DFT results

Crystal	Space group	System	Theory	Remark	Result
Al₆PtSr	P4/mmm	neutral strontium vacancy, 32-atom supercell	r²SCAN+SOC	-	DOS within ~0.4 eV of EF 0.304 states/eV per atom
Hf2TiMoN2	Amm2	S substituting for N (next to 4 Hf, 1 Mo and 1 Ti), 1 in 8	rev-vdW-DF2	-	DOS within ~0.4 eV of EF 0.606 states/eV per atom
Al₆IrLa	P4/mmm	-	optB88-vdW	-	DOS within ~0.4 eV of EF 0.329 states/eV per atom
Al₄InPt₃Ca₂	P4̄m2	zinc-on-indium substitution, site fraction 1/4	r²SCAN+SOC	-	DOS within ~0.4 eV of EF 0.446 states/eV per atom
NbZr₄C₂N₃	R3m	tin-on-zirconium substitution (site 2 of 4), 25% Sn doping	DFT (PBEsol)	-	DOS within ~0.4 eV of EF 0.229 states/eV per atom
perovskite FeKF₃	-	oxygen-on-fluorine substitution, 16.7% O doping	DFT (PBEsol)	-	DOS within ~0.4 eV of EF 0.510 states/eV per atom; spin polarization near the Fermi level -76.97 %; net spin magnetic moment per cell 8.785 μ_B
ordered Zr₀.₅Ti₁.₅CoNiGe₂	Pm	-	DFT (LDA)	-	DOS within ~0.4 eV of EF 0.758 states/eV per atom
ZnRh₉W₂	P4/mmm	palladium-on-rhodium substitution (site 4 of 4), 11.1% Pd doping	hybrid DFT (HSE06)	-	DOS within ~0.4 eV of EF 0.490 states/eV per atom
ordered LiTiPtAl₀.₂₅Ga₀.₇₅	I4mm	-	DFT (r2SCAN)	-	DOS within ~0.4 eV of EF 0.424 states/eV per atom
Ni₉ScGe₂	P4/mmm	-	DFT (r2SCAN)	-	DOS within ~0.4 eV of EF 0.753 states/eV per atom
MoSi2-type PdTi₂	I4/mmm	-	DFT (PBEsol)	-	DOS within ~0.4 eV of EF 0.765 states/eV per atom
Cu₁₅Ni₄Rh	P4/mmm	-	MGGAC	-	DOS within ~0.4 eV of EF 0.660 states/eV per atom
MnFe2Pd4Ni5	P4mm	neutral Ni vacancy (next to 4 Fe and 8 Pd), 48-atom cell	DFT (PBEsol)	-	DOS within ~0.4 eV of EF 0.853 states/eV per atom; spin polarization near the Fermi level -34.26 %; net spin magnetic moment per cell 55.5 μ_B; maximum atom-resolved spin moment 3.512 μ_B
Mo₃NbS₇Se	Pm	neutral interstitial molybdenum, 24-atom supercell	GFN1-xTB (tight binding)	doubtful: the cells may differ in a second way, such as a distortion that only some of them made, so their differences needn't come from the stated change	DOS within ~0.4 eV of EF 0.459 states/eV per atom
In2GeGa2Te5	Cm	Pb substituting for Ga (site 2 of 2), 1 in 6	r²SCAN+SOC	-	DOS within ~0.4 eV of EF 0.312 states/eV per atom
PtLaGe₂	P2₁/m	-	SCAN+rVV10	-	DOS within ~0.4 eV of EF 0.370 states/eV per atom
InPdCoHf	F4̄3m	copper-on-palladium substitution, site fraction 1/8	DFT (PBEsol)	-	DOS within ~0.4 eV of EF 0.726 states/eV per atom; net spin magnetic moment per cell 3.314 μ_B; maximum atom-resolved spin moment 0.832 μ_B
ZnSrSb₂	P4/nmm	-	rev-vdW-DF2	doubtful	DOS within ~0.4 eV of EF 0.175 states/eV per atom
Ti3Ta2NbRu6	I4mm	neutral Ru vacancy (site 1 of 3), 24-atom cell	hybrid DFT (HSE06)	-	DOS within ~0.4 eV of EF 0.419 states/eV per atom
K2TaSnO6	Fm-3m	neutral Sn interstitial, 30-atom cell	hybrid DFT (HSE06)	-	DOS within ~0.4 eV of EF 0.085 states/eV per atom
Ag₅PdBa₆	C2/m	neutral interstitial palladium, 36-atom supercell	WC	-	DOS within ~0.4 eV of EF 0.709 states/eV per atom
B2 AlNi	Pm3̄m	hafnium-on-aluminum substitution, 12.5% Hf doping	DFT (r2SCAN)	-	DOS within ~0.4 eV of EF 0.474 states/eV per atom
CuRh₂	P3̄m1	-	r²SCAN+rVV10	-	DOS within ~0.4 eV of EF 1.134 states/eV per atom
Sn₂NbS₆	-	neutral sulfur vacancy (next to 1 Nb and 2 Sn) in a sheet, 27-atom supercell	hybrid DFT (HSE06)	-	DOS within ~0.4 eV of EF 0.174 states/eV per atom